Simulation summary

silver (Ag), neutral Ag vacancy (V_{Ag}), 27-atom supercell, referenced to the pure elements by DFT (r2SCAN) => E_f 0.95 eV; vs measured: Ag (fcc, Fm-3m): vacancy formation energy 1.1 eV
β-molybdenum disilicide, neutral Si vacancy (V_{Si}), 27-atom supercell, Mo-rich conditions by PET-OMAD-S+D3(BJ) (machine-learned potential) => E_f 0.80 eV
ZrTiN2 in R-3m, neutral Ti vacancy (V_{Ti}), 28-atom supercell, referenced to the pure elements by SevenNet-0 (machine-learned potential) => E_f 3.44 eV
Zn3CdCl8 in R-3m, neutral Cd-on-Zn antisite defect (Cd_{Zn}), 24-atom supercell, referenced to the pure elements by rev-vdW-DF2 => E_f 0.13 eV
Ga2AlAs3 in P-4m2, neutral Al interstitial (Al_{i}), 24-atom supercell, referenced to the pure elements by PET-OMat-S (machine-learned potential) => E_f 2.60 eV
spinel zinc indium sulfide, neutral interstitial Li atom (Li_{i}), 28-atom supercell, referenced to the pure elements by MACE-MPA-0 (machine-learned potential) => E_f -0.91 eV
gallium selenide (GaSe), neutral Ga vacancy (V_{Ga}) in a sheet, 36-atom supercell, Ga-rich conditions by DFT (PBE) => E_f 2.87 eV
chalcopyrite MgSiAs2 in I-42d, neutral Li interstitial, 32-atom cell, from the pure elements by PW91 (remark: doubtful: it includes the strain energy of another functional's geometry) => E_f 0.48 eV
Li2TaNbO6 in R3, neutral Li vacancy (V_{Li}) (site 1 of 2), 40-atom supercell, referenced to the pure elements by DFT (PBE) => E_f 4.97 eV
TiTaAl6 in Cmmm, neutral Ti-on-Ta antisite, 32-atom cell, from the pure elements by DFT (LDA) (remark: doubtful: it includes the strain energy of another functional's geometry) => E_f -0.33 eV
YSc2Al2N5 in R3m, neutral Sc vacancy (V_{Sc}) (site 1 of 2), 40-atom supercell, referenced to the pure elements by SevenNet-0 (machine-learned potential) => E_f 7.82 eV
Zr2Ni in I4/mcm, neutral Zr-on-Ni antisite defect (Zr_{Ni}), 24-atom supercell, Ni-rich conditions by SevenNet-l3i5 (machine-learned potential) => E_f 3.22 eV
Cs5AgSe3 in P31m, neutral Cs vacancy (3-fold site), 27-atom cell, from the pure elements by DFT (LDA) (remark: doubtful: it includes the strain energy of another functional's geometry) => E_f 2.00 eV
MgAlB4 in Immm, neutral Al vacancy (V_{Al}), 24-atom supercell, referenced to the pure elements by DFT (PBEsol) => E_f 2.27 eV
cubic strontium titanate, neutral Sr-on-Ti antisite defect (Sr_{Ti}), 35-atom supercell, referenced to the pure elements by SevenNet-0 (machine-learned potential) => E_f 8.35 eV
2H-SiC in P63mc, neutral Si-on-C antisite, under -0.75% of biaxial strain in the (0001) plane, 36-atom cell, C-rich by DFT (PBE) (remark: doubtful: it includes the strain energy of another functional's geometry) => E_f 5.36 eV